First-principles data

compound & method & remark & migration barrier of the Co interstitial or interstitialcy [eV] \\
\hline
Co solute diffusion in the bcc Nb lattice & PBEsol & the same calculation in r2SCAN missed its lab check & 0.05 \\